According to MS-B86bl, MgScCu₂ (#194) has a density of states within about 0.2 eV of the Fermi energy of 0.693 states/eV per atom.
At the r²SCAN level, a (010)-oriented surface of Nb₅Cr (#65) (d_slab = 6.7 Å) (remark: doubtful) shows a density of states within about 0.2 eV of the Fermi energy of 1.202 states/eV per atom.
According to HLE17, the (100) surface of Hg3SSe2 (Cmc21) (12.8 Å film) has an IP of 6.96 eV.
At the r²SCAN level, Ir substituting for Rh in CaAgRhH6 (F-43m) (1 in 4) shows a substitution energy E_sub of -0.51 eV.